DFT results

Crystal	Space group	Theory	Result
Co4LaSr3O12	Pm, No. 6	r2SCAN+U shifted to the HSE06 gap	refractive index n at 6° from [010] (λ = 589 nm) 2.38; RI at 589 nm (8° from the c axis) 2.44; refractive index (589 nm, nearly ⊥ bc plane) 2.73
RhNb4	Fmmm, No. 69	r2SCAN	interband contribution to ε_2 at 0.5 eV 161; interband contribution to ε_2 at 0.75 eV 98; interband contribution to ε_2 at 1 eV 61; interband contribution to ε_2 at 1.25 eV 40; interband contribution to ε_2 at 1.5 eV 29; interband contribution to ε_2 at 2 eV 20
Al3PdNiCoZr3	P-6, No. 174	r2SCAN	K_0 145 GPa
CsLiSO3·2H2O	Cm	r2SCAN	mean Cs Bader volume 37.0 Å^3; mean Li Bader volume 3.1 Å^3; mean H Bader volume 1.8 Å^3; mean S Bader volume 13.4 Å^3; mean O Bader volume 18.1 Å^3